{"formula": "hexagonal ordered BeSe₀.₅S₀.₅", "sg": "P6₃mc", "xc": "HSEsol", "theoretical smallest direct band-gap energy Eg,dir [eV]": 5.14, "crystallographic density Dx [g/cm^3]": 3.48, "decomposition energy ΔEd (compound minus competing phases) [meV per atom]": 20}